First-principles data

single Pt adatom on free-standing monolayer h-BN with one B monovacancy under 2% biaxial tensile strain, at the site where it adsorbs by r2SCAN+rVV10 → Pt Bader charge 0.79 e, Pt magnetic moment (Hirshfeld) 0.57 μ_B, total magnetisation 1 μ_B, minimum Pt–N distance 1.91 Å